{"formula": "orthorhombic C2 Nb1 Ti1", "sg": "Pmmn, #59", "xc": "DFT-PBEsol", "D(E) averaged from about 0.2 eV below to about 0.2 eV above EF [states/eV per atom]": 0.315, "Hill shear modulus [GPa]": 214.4, "polycrystalline Young's modulus (Hill) [GPa]": 517.6, "Hill-averaged Poisson ratio": 0.207, "aggregate compressional wave velocity VP [km s⁻¹]": 9.428, "transverse sound velocity vt of the polycrystalline aggregate [km s⁻¹]": 5.730}
{"formula": "orthorhombic C1 Mo2 N2 Zr1", "sg": "Imm2, #44", "xc": "SOGGA", "D(E) averaged from about 0.2 eV below to about 0.2 eV above EF [states/eV per atom]": 0.397}
{"formula": "hexagonal Ge1 Mn2", "sg": "P6_3/mmc, #194", "case": "+4.5% shear strain between [0001] and [11-20]", "xc": "DFT-PBEsol", "D(E) averaged from about 0.2 eV below to about 0.2 eV above EF [states/eV per atom]": 0.939, "spin polarization near the Fermi level [%]": -18.25, "maximum atom-resolved spin moment [Bohr magnetons]": 2.148, "E_strained − E_unstrained [meV per atom]": 2.390, "shear stress [GPa]": 1.481}
{"formula": "Ca2Co3Au", "sg": "R-3m", "case": "+2% biaxial strain in the (10-10) plane", "xc": "BLYP", "D(E) averaged from about 0.2 eV below to about 0.2 eV above EF [states/eV per atom]": 0.822, "spin polarization near the Fermi level [%]": -56.88, "maximum atom-resolved spin moment [Bohr magnetons]": 1.423}
{"formula": "cubic Ag1 As1 Pd2", "sg": "Fm-3m, #225", "case": "on the lattice of Pd2AgSb", "xc": "DFT-r2SCAN", "D(E) averaged from about 0.2 eV below to about 0.2 eV above EF [states/eV per atom]": 0.422, "average vF [10⁵ m/s]": 6.554, "unscreened plasma energy averaged over polarisation directions [eV]": 5.374, "directionally averaged resistivity–mean free path product [10⁻¹⁶ Ω m²]": 11.49}
{"formula": "cubic perovskite BaMoO3", "case": "-1% uniaxial strain along [001]", "xc": "WC", "D(E) averaged from about 0.2 eV below to about 0.2 eV above EF [states/eV per atom]": 0.366, "E_strained − E_unstrained [meV per atom]": 0.936, "σ_uniaxial (tensile > 0) [GPa]": -2.677}
{"formula": "tetragonal Cu2 Nb1 Ti1", "sg": "P4/mmm, #123", "case": "on the lattice of TiNbZn2", "xc": "r2SCAN-L", "D(E) averaged from about 0.2 eV below to about 0.2 eV above EF [states/eV per atom]": 1.154, "average vF [10⁵ m/s]": 3.517}
{"formula": "tetragonal Co1 Ge1 Ta1", "sg": "P4/nmm, #129", "case": "on the lattice of ZrCoGe", "xc": "r2SCAN+rVV10", "D(E) averaged from about 0.2 eV below to about 0.2 eV above EF [states/eV per atom]": 0.440}
{"formula": "orthorhombic Ir1 Mn1 Pt1 V1", "sg": "Pmmm, #47", "xc": "WC", "remark": "doubtful", "D(E) averaged from about 0.2 eV below to about 0.2 eV above EF [states/eV per atom]": 0.636, "average vF [10⁵ m/s]": 4.144, "spin polarization near the Fermi level [%]": -21.20, "maximum atom-resolved spin moment [Bohr magnetons]": 2.168}
{"formula": "tetragonal Al2 Ni1 Ti1", "sg": "P4/mmm, #123", "xc": "DFT-PBEsol", "D(E) averaged from about 0.2 eV below to about 0.2 eV above EF [states/eV per atom]": 0.507, "average vF [10⁵ m/s]": 3.799, "unscreened plasma energy averaged over polarisation directions [eV]": 4.309, "Drude plasma frequency for light polarized in the basal plane [eV]": 4.245, "c-axis Drude plasma frequency [eV]": 4.433, "directionally averaged resistivity–mean free path product [10⁻¹⁶ Ω m²]": 12.25}
{"formula": "Mg5Ag3", "sg": "Cmmm", "xc": "rev-vdW-DF2", "D(E) averaged from about 0.2 eV below to about 0.2 eV above EF [states/eV per atom]": 0.284}
{"formula": "NiSe2", "sg": "P-3m1", "case": "+2.4% biaxial strain in the (0001) plane", "xc": "HSE06+D3(BJ)", "D(E) averaged from about 0.2 eV below to about 0.2 eV above EF [states/eV per atom]": 0.355, "average vF [10⁵ m/s]": 5.591, "E_strained − E_unstrained [meV per atom]": 12.39, "average in-plane stress (tensile positive) [GPa]": 4.890}
{"formula": "orthorhombic N4 Nb1 Ta2 V1", "sg": "Pmm2, #25", "xc": "HSEsol", "D(E) averaged from about 0.2 eV below to about 0.2 eV above EF [states/eV per atom]": 0.032}
{"formula": "tetragonal Ga3 Ge1 Ni4", "sg": "P4/mmm, #123", "xc": "DFT-HSE06", "D(E) averaged from about 0.2 eV below to about 0.2 eV above EF [states/eV per atom]": 0.297}
{"formula": "monoclinic Al1 As1 B3 Sb3", "sg": "Pm, #6", "xc": "HLE17", "D(E) averaged from about 0.2 eV below to about 0.2 eV above EF [states/eV per atom]": 0.019}
{"formula": "tetragonal Mo2 Pt1 Ti3", "sg": "P4/mmm, #123", "xc": "TM", "D(E) averaged from about 0.2 eV below to about 0.2 eV above EF [states/eV per atom]": 1.004}